| formula | symmetry | case | theory | remark | magnetic moment of V at the site nearest the fault plane [μB] | magnetic moment of V far from the fault [μB] |
|---|---|---|---|---|---|---|
| AlRu | Pm3̄m | V occupying the Ru site at the (110) glide plane, sheared to the top of the [001] slip barrier, | r²SCAN | this method probably overstates the magnetism | 1.93 | 0.06 |
| Al | Fm3̄m | V substituting for Al at the (111) coherent twin boundary | r²SCAN | - | 1.46 | 1.55 |
| Ta | Im3̄m | V substituting for Ta at the (112) coherent twin boundary, laterally displaced from the ideal structure | r²SCAN | - | 1.32 | 1.46 |